First-principles data

According to DFT (r2SCAN), CaSc3O4 (space group Pm-3m) has an enthalpy of formation of -3.1 eV atom⁻¹.
According to hybrid DFT (HSE06), K2NaInP2 (space group Ibam) has a calculated direct band gap of 1.90 eV.
At the DFT (r2SCAN) level, AcPdGe2Si (space group I4mm) shows a r2SCAN square-wire resistivity ρ (w = 8 nm, T = 300 K) of 25.6 uOhm cm.
At the DFT-PBE level, Rb3HfSbS2 (space group Cm) shows an enthalpy of formation of -0.9 eV atom⁻¹.
According to DFT (r2SCAN), ScHfIr2 (space group Fm-3m) has a magnetic moment per atom of 0.0 μ_B/atom.
At the DD-r²SCANH with spin-orbit coupling level, monoclinic InGaO3 shows a calculated bandgap energy of 4.7 eV. In experiments on it, the band gap is 3.3 eV (β-Ga2O3 type, approximate).
At the DFT-PBEsol level, LaGe3 (space group R-3m) shows a magnetic moment per atom of 0.0 μ_B/atom.
According to hybrid DFT (HSE06), KNa2PO4 (space group I-42m) has a calculated direct band gap of 6.50 eV.
According to HSE06+D3, LiMgGa3As4 (space group P6_3mc) has an atomic volume of 21 Å³/atom.
According to r²SCAN+rVV10, GeNb2Te4 (space group P21/c) (orbitals: Ge Nb Te) has a calculated smallest direct bandgap minus fundamental bandgap of an isolated layer of 0.09 eV, a single-layer E_vac − E_VBM (E_vac − E_F for a metal) of 4.84 eV, a ΔE_vac across an isolated layer of 0.00 eV, a calculated bandgap difference ΔE_g (isolated layer minus bulk crystal) of 0.47 eV and a net magnetic moment per unit area of a freestanding monolayer of 0 μB per nm².
At the BEEF-vdW against the same mixture level, K6HCl3 (space group P3m1) (compare: mixture) shows a ΔE vs. competing-phase mixture (BEEF-vdW) of 35 meV/atom.
According to r²SCAN+rVV10, NaNbS3 (space group Pna2_1) has a density of 3.45 g/cm³ and an atomization energy per atom of 4.54 eV atom⁻¹.
According to DFT (r2SCAN), ordered Hf0.75Zr0.25OSe (space group R3) has a density of 8.50 g/cm³, a formation energy with respect to competing phases of 68 meV/atom and an atomization energy per atom of 6.47 eV atom⁻¹.
According to DD-r²SCANH with spin-orbit coupling, Al2UO6 (space group P-31m) has a smallest vertical gap relative to the band gap E_g, both from DD-r2SCANH of 0.00 eV.
According to DFT-PBEsol, CsSn5 (space group P6/mmm) (wavelength: 633, thickness: 10) has a yellowness (b*) of -2, a C* value in CIELAB colour space of 3, a fraction of incident solar radiation absorbed by a flat surface of 31 %, a daylight transmittance at a film thickness of 10 nm of 40 %, a spectral bandwidth of optical hyperbolicity of 1.83 eV and a polarised reflectance contrast ΔR at 633 nm of 47 points.
At the HSE06, on the structure from r²SCAN level, LuMgF5 (space group C2/c) shows a high-frequency dielectric constant (HSE06) of 2.01.
According to a learned potential, on a structure that the potential relaxed and DFT didn't, Ni3Be3Si2 (space group R-3m) has a V_MLIP (MLIP-relaxed geometry, not DFT-relaxed) of 11.03 Å³/atom, an E_f (MLIP energy and geometry, not DFT-relaxed) of -0.278 eV atom⁻¹ and a MLP-predicted formation energy with respect to competing phases for a structure relaxed by the MLP only, without DFT of 138 meV/atom.
At the r²SCAN, from the optical spectrum level, CaPdGa (space group Pnma) shows a Drude plasma frequency of 4.31 eV.
According to r²SCAN+rVV10, BaTe3 (space group P-42_1m) has an atomic volume of 35 Å³/atom.
At the DFT-PBEsol level, NaAl5Ge (space group P4/nmm) shows an enthalpy of formation of -0.1 eV atom⁻¹.
At the hybrid DFT (HSE06) level, Li2Ba3CuAs3 (space group P-6m2) shows a calculated bandgap energy of 1.1 eV.
According to r²SCAN+rVV10, Na2CaHg (space group Pmmn) has a spectral bandwidth of optical hyperbolicity of 0.00 eV, a C* value in CIELAB colour space of 4, a lightness in CIE L*a*b* colour space of 89, a CIELAB red–green component of -3, a yellowness (b*) of 3 and a minimum ħω_p over polarizations of 3.63 eV.
According to r²SCAN+D4, FeOCl-type ZrNCl has an average electron effective mass of 0.57 m_0.
At the hybrid DFT (HSE06) level, CsHgCl3 (space group I4/mcm) shows a calculated direct band gap of 1.48 eV.
According to DFT (r2SCAN), Cs2LiGaF6 (space group Fm-3m) has an ion-clamped dielectric constant of 2.33, a lowest zone-center optical phonon frequency of -73 1/cm and a highest Γ-point phonon frequency including LO–TO splitting of 475 1/cm.
According to a thermal average over PBEsol's bands (fitted to HSE06's, with spin-orbit coupling), ordered Cs0.5Rb0.5Au (space group Fm-3m) (carriers: holes) has a HSE06 hole conductivity mass m*_cond of 0.177 m_0.
According to DFT (r2SCAN), TmAg2SbS4 (space group P2) has an enthalpy of formation of -0.9 eV atom⁻¹.
At the r²SCAN, for the best-conducting or the mean polarisation level, Li2MgPt2Al3 (space group P-4m2) shows a ħω_p of the lowest plasmon (most conductive polarisation or polarisation average) of 2.61 eV.
According to r²SCAN+D4, SbSeI (space group C2/m) has a density of 5.53 g/cm³. In experiments on SbSeI (Pnma), the density is 5.88 g/cm³ (298 K, X-ray).
At the r²SCAN+rVV10, at 0 K, by one route level, Rb4Au3Se3Br (space group P-6m2) shows a spontaneous polarization of 0.0 μC/cm².
According to DFT (r2SCAN), Ba2CuH6 (space group Fm-3m) has a density of 4.65 g/cm³, a formation energy with respect to competing phases of 72 meV/atom, an atomization energy per atom of 2.82 eV atom⁻¹ and a D(E_F) of 0.24 per eV per atom.
At the PBEsol, from the optical spectrum level, Ca2Pd (space group Pnma) (wavelength: 633, thickness: 10) shows a Drude plasma frequency of 2.92 eV.